First-principles data

* W<sub>3</sub>TaSi<sub>8</sub> in P4/mmm, neutral carbon interstitial, 24-atom cell, from the pure elements: r2SCAN formation enthalpy 4.00 eV
* GaInS<sub>3</sub> in R3c, neutral antisite gallium on the indium sublattice, 40-atom cell, from the pure elements: MACE-MPA-0 (machine-learned potential) formation enthalpy 0.19 eV
* Ga<sub>2</sub>Sr in P6/mmm, neutral strontium monovacancy, 24-atom cell, Ga-rich: r2SCAN (remark: doubtful) formation enthalpy 1.65 eV
* WMo3S8 in P-6m2, neutral Mo vacancy (site 1 of 2), 48-atom cell, from the pure elements: PBE+D3(BJ) formation enthalpy 6.94 eV
* Ba5SrO6 in C2/m, neutral Ba vacancy (site 1 of 3), 24-atom cell, from the pure elements: AM05 (remark: doubtful: it includes the strain energy of another functional's geometry) formation enthalpy 6.39 eV
* L12 Cu<sub>3</sub>Au, neutral copper monovacancy, 32-atom cell, Au-rich: PET-MAD-S 1.6 (machine-learned potential) formation enthalpy 0.84 eV
* wurtzite MgTe in P6<sub>3</sub>mc, neutral magnesium monovacancy, 36-atom cell, Mg-rich: SevenNet-0+D3(BJ) (machine-learned potential) formation enthalpy 2.20 eV
* GaIn<sub>3</sub>Se<sub>2</sub>S<sub>2</sub> in P3m1, neutral sulfur monovacancy (site 1 of 2), 32-atom cell, from the pure elements: PBE+D3(BJ) formation enthalpy 2.54 eV
* PtSSe, neutral Pt-on-S antisite in a sheet, 36-atom cell, from the pure elements: PBEsol formation enthalpy 2.27 eV
* ordered TiSi<sub>0.75</sub>Ge<sub>0.25</sub> in P2/m, neutral antisite germanium on the silicon sublattice (next to 2 Ge, 2 Si and 8 Ti), 32-atom cell, from the pure elements: SCAN (remark: doubtful: it includes the strain energy of another functional's geometry) formation enthalpy -0.07 eV
* 1T-SnSSe, neutral antisite sulfur on the tin sublattice, under +0.8% of biaxial strain in the (0001) plane, 27-atom cell, from the pure elements: PBE+D3(BJ) formation enthalpy 2.30 eV
* NbGe<sub>2</sub> in P3<sub>2</sub>12, neutral germanium monovacancy, 27-atom cell, Nb-rich: vdW-DF-cx (remark: doubtful: it includes the strain energy of another functional's geometry) formation enthalpy 1.24 eV
* InAgCs<sub>2</sub>Br<sub>3</sub>Cl<sub>3</sub> in Fmm2, neutral indium interstitial, 30-atom cell, from the pure elements: PBE formation enthalpy 0.98 eV
* ordered Ge<sub>0.375</sub>Si<sub>0.625</sub> in Pm, neutral silicon monovacancy (site 4 of 5), 32-atom cell, Ge-rich: PET-OMat-S (machine-learned potential) formation enthalpy 3.27 eV
* Ga2AlP3 in P3m1, neutral Ga vacancy (site 3 of 4), 48-atom cell, from the pure elements: SevenNet-l3i5+D3(BJ) (machine-learned potential) formation enthalpy 3.10 eV
* ordered In<sub>0.875</sub>Al<sub>0.125</sub>N in P-42m, neutral hydrogen interstitial, 32-atom cell, from the pure elements: PBEsol+D3(BJ) (remark: doubtful: it includes the strain energy of another functional's geometry) formation enthalpy 0.47 eV
* W2MoN3 in P-6m2, neutral N vacancy (next to 6 W), 24-atom cell, from the pure elements: r2SCAN formation enthalpy 0.35 eV
* HgK<sub>4</sub>P<sub>2</sub> in R-3m, neutral antisite phosphorus on the mercury sublattice, 28-atom cell, from the pure elements: PET-OMat-S (machine-learned potential) formation enthalpy 0.43 eV
* Al<sub>2</sub>LiNaO<sub>4</sub> in C2/m, neutral oxygen monovacancy (6-fold site), 32-atom cell, from the pure elements: r²SCAN+rVV10 (remark: doubtful: it includes the strain energy of another functional's geometry) formation enthalpy 7.52 eV
* Bi2Te3 in R-3m, neutral Li interstitial, under +1% of biaxial strain in the (0001) plane, 35-atom cell, Bi-rich: PBE (remark: doubtful: it includes the strain energy of another functional's geometry) formation enthalpy -0.67 eV
* 1T-NiTe<sub>2</sub> in P-3m1, neutral nickel monovacancy, 27-atom cell, Ni-rich: SevenNet-l3i5 (machine-learned potential) (remark: doubtful: it includes the strain energy of another functional's geometry) formation enthalpy 0.78 eV
* Si in I4<sub>1</sub>/amd, neutral fluorine interstitial, under -0.8% of biaxial strain in the (001) plane, 32-atom cell, from the pure elements: WC (remark: doubtful: it includes the strain energy of another functional's geometry) formation enthalpy -1.46 eV
* GeSSe, neutral selenium monovacancy in a sheet, 36-atom cell, from the pure elements: PBE+D3(BJ) (remark: doubtful: it includes the strain energy of another functional's geometry) formation enthalpy 0.03 eV
* GeSiCSn in R3m, neutral Si vacancy, 28-atom cell, from the pure elements: LDA (remark: doubtful: it includes the strain energy of another functional's geometry) formation enthalpy 2.93 eV
* Co<sub>6</sub>NbAl in P4/mmm, neutral aluminum monovacancy, 32-atom cell, from the pure elements: LDA formation enthalpy 4.05 eV
* Ca3Ag3AsP2 in P3, neutral P vacancy (next to 3 Ag and 6 Ca), 27-atom cell, from the pure elements: SevenNet-l3i5 (machine-learned potential) formation enthalpy 2.39 eV
* WTaS<sub>3</sub>Se in P3m1, neutral antisite tungsten on the tantalum sublattice, 24-atom cell, from the pure elements: r2SCAN (remark: doubtful: it includes the strain energy of another functional's geometry) formation enthalpy 0.77 eV
* TaSi<sub>3</sub>C<sub>4</sub> in P3m1, neutral silicon monovacancy (site 2 of 3), 32-atom cell, from the pure elements: AM05 (remark: doubtful: it includes the strain energy of another functional's geometry) formation enthalpy 5.37 eV
* In<sub>4</sub>Te<sub>2</sub>SeS in P3m1, neutral tellurium monovacancy (site 2 of 2), 32-atom cell, from the pure elements: PBE+D3(BJ) (remark: doubtful) formation enthalpy 1.65 eV
* Al<sub>6</sub>VZr in P4/mmm, neutral antisite aluminum on the vanadium sublattice, 32-atom cell, from the pure elements: MACE-MPA-0 (machine-learned potential) formation enthalpy 0.75 eV
* GaB<sub>2</sub>As<sub>3</sub> in Cm, neutral boron monovacancy, 30-atom cell, from the pure elements: PBE formation enthalpy 1.42 eV
* trigonal TaWMo3P5 in P3m1, trigonal, Mo_P^{0} defect (site 4 of 5), 30-atom cell, μi = μi(pure element): MACE-MPA-0 (machine-learned potential) formation enthalpy 3.79 eV